Crystal  Method  C-H distance in the transition state (breaking bond) [Å]  Magnitude of the transition state's imaginary frequency (rigid slab) [cm-1]  Net Bader charge on the adsorbate in the transition state [e]  Zero-point correction to the forward barrier [eV]
the reaction CH3C(C)CHC(CH3)CHO* → CH3C(C)CC(CH3)CHO* + H* on Ru(10-11)  rev-vdW-DF2  1.50  867  -1.35  -0.12
the reaction CH2CH2OH* → CHCH2OH* + H* on Co(0001)  rev-vdW-DF2  1.62  861  -0.45  -0.15